{"formula": "Al(N(CH3)2)Cl* → AlCl* + N(CH3)2* on the Al-terminated Al3Ti(110) surface", "xc": "rev-vdW-DF2", "Al-N bond length in the transition state (breaking bond) [angstrom]": 3.02, "magnitude of the TS imaginary frequency with the slab atoms held fixed [cm^-1]": 142, "net Bader charge on the adsorbate in the activated complex [e]": -0.99, "ZPE difference between transition state and initial state [eV]": -0.04}
{"formula": "an O vacancy near the interface of amorphous HfO2 on amorphous InGaZn4O7", "case": "0.9 Å into the amorphous InGaZn4O7 from interface 2, total charge 0, reaction: the O vacancy + H2 → 2 H on its cations", "xc": "r2SCAN meta-GGA", "remark": "one path at one site in one model; more than one step, with one saddle converged; not checked against measurements", "transition-state energy relative to the isolated neutral site and gas-phase H2 [eV]": 1.03}
{"formula": "the aqueous cleavage of the Sn-O bond of Sn(CH3)(OH)2-OSn(OH)2CH3 (a cluster model of a tin-oxo resist) by water", "case": "3 further explicit waters, in pure water, hydrolysis", "xc": "ωB97M-V/SMD//B3LYP-D4", "remark": "this method missed its lab check; the change with temperature is unreliable; the metal has fewer neighbors than in many solids, so may react far more easily than its film; the metal may hold too few waters; ωB97M-V's barriers on metals are below measured ones; forms with a further bridge, which can be much lower, were left out", "effective activation Gibbs energy at 80 °C (maximum rise above the lowest preceding minimum, reactants included) [kJ mol⁻¹]": 30.0, "decadic logarithm of the Eyring–Polanyi rate per bond in s⁻¹ at 80 °C in neat water": 8.4, "effective activation Gibbs energy at 160 °C (maximum rise above the lowest preceding minimum, reactants included) [kJ mol⁻¹]": 44.8, "decadic logarithm of the Eyring–Polanyi rate per bond in s⁻¹ at 160 °C in neat water": 7.6}
{"formula": "gas-phase reaction Al(CH3CH(CH2)CH3)2Cp → Al(CH3CH(CH2)CH3)(CH3)Cp + CH3CHCH2", "xc": "PBE0-D3(BJ)", "remark": "the same calculation in ωB97M-V missed its lab check on main-group barriers; a bond opens before this saddle, over an unknown barrier", "enthalpy of activation at 298 K for a single step [kJ mol⁻¹]": 173.8, "entropy change on activation at 298 K and 1 bar, one step [J/(mol K)]": -17}
{"formula": "aqueous [AlF2(OH)(H2O)3]", "case": "octahedral, singlet", "xc": "ωB97M-V/SMD//B3LYP-D4 with no outer waters", "HOMO eigenvalue [eV]": -10.550, "E_LUMO (possibly a diffuse state) [eV]": 0.493, "solvation energy from a continuum solvent model [kJ mol⁻¹]": -176.0, "net dipole moment [D]": 10.35}
{"formula": "gas-phase dissociation GaMe3(CO) → GaMe3 + CO", "xc": "ωB97M-V//ωB97X-D3(BJ)", "remark": "not checked against measurements", "bond cleavage energy at 0 K [eV]": 0.15}
{"formula": "AlSb", "sg": "F-43m", "case": "Cr on Al's site", "xc": "DD-RSH-CAM", "remark": "may be too deep; this method missed its lab check on levels", "zero-phonon line for electron capture in charge state 0 [eV]": 1.37, "Franck–Condon relaxation energy on electron trapping by the 0 charge state [eV]": 0.15, "mean phonon energy of the q → q − 1 electron-capture transition with q = 0 [meV]": 28, "S (Huang–Rhys, lower bound) for e⁻ capture at q = 0": 5.6, "configuration-coordinate crossing-point barrier for electron capture by the 0 charge state [eV]": 2.40, "peak photon energy emitted if electron capture by the 0 charge state is radiative [eV]": 1.22}
{"formula": "reaction MoH2(EtCp)2* → MoH2(cyclo[C(CH2CH2)CHCHCHCH])(EtCp)* + H* on Mo(110)", "xc": "RPBE//rev-vdW-DF2", "remark": "it probably has a faster way to split", "intrinsic activation energy of the surface step, from the adsorbed reactant [eV]": 1.02, "TS energy vs. gas-phase reactant [eV]": -1.16}